Calculated properties

1. ZrHfGeSi3 (C2, monoclinic): DFT (PBE) (remark: doubtful: it includes the strain energy of another functional's geometry) energy of mixing from Hf2GeSi3 and Zr2GeSi3 in the C2 structure -0.076 meV/atom